DFT results

Calculations on one impact of a neutral 25 eV Ar atom on hydroxylated monoclinic HfO2(001), with 7.6 bridging OH per nm², after adding 7.6 HF per nm² (incident along the normal, on a line that passes 1.80 Å from H 0.1 Å above the top and 0.96 Å from F 0.9 Å below the top, slab at 0 K) with r²SCAN molecular dynamics (remark: not checked against measurements; one trajectory, not a mean) yield an exit angle of the H2O ejected from the front (from the normal) of 41 degrees, an exit angle of the scattered Ar from the surface normal of 1 ° and a scattering angle of reflected Ar relative to the incident direction of 179 °.